Calculated properties

Within PBEsol+DMFT, NiCo3Rh2 in C2/m, monoclinic (uniaxially strained by +1% along [001]) is found to have a maximum dynamically screened moment of a d shell in the paramagnetic state of 0.997 Bohr magnetons, a largest instantaneous d-electron local moment of 1.715 Bohr magnetons and a quasiparticle mass renormalisation of 2.233.
Within PBEsol+DMFT, ZnVCaF6 in P312, trigonal (under biaxial strain of +3.6% in the (0001) plane) is found to have a maximum dynamically screened moment of a d shell in the paramagnetic state of 2.991 Bohr magnetons and a largest instantaneous d-electron local moment of 3.018 Bohr magnetons.